| compound | space group | method | result |
|---|---|---|---|
| TiAl3 | P6_3/mmc, no. 194 | r2SCAN | elastic constant C11 228 GPa; elastic constant C12 69.7 GPa; elastic constant C13 60.3 GPa; elastic constant C33 192 GPa; elastic constant C44 75.1 GPa |
| Fe2Ir3 | R-3m, no. 166 | r2SCAN | interband part of Im ε(ω) at a photon energy of 0.5 eV 125; interband part of Im ε(ω) at a photon energy of 0.75 eV 95; interband part of Im ε(ω) at a photon energy of 1 eV 61; interband part of Im ε(ω) at a photon energy of 1.25 eV 55; interband part of Im ε(ω) at a photon energy of 1.5 eV 43; interband part of Im ε(ω) at a photon energy of 2 eV 28 |